formula, case, functional, remark, H–O separation at the saddle point for the bond that forms [Å], Si–O separation at the saddle point for the bond that forms [Å], dTS(O–H) of the bond cleaved in the reaction [Å], dTS(Si–O) of the bond cleaved in the reaction [Å], lower bound on the saddle-point imaginary frequency [cm^-1], ZPE correction to ETS (reference: separated reactants) [eV]
"methylated amorphous SiO2 (a model of SiOCH), with 2.8 Si-CH3 and 1.4 OH per nm²", "reaction OH* + OctPO3H2 → C8H18O3P* + H2O (OctPO3H2 = octylphosphonic acid), 2.90 nm² cell", r2SCAN+rVV10, one patch of a glass that a learned potential made; the slab may have a lower form, 1.00, 1.68, 1.61, 2.24, 104, 0.09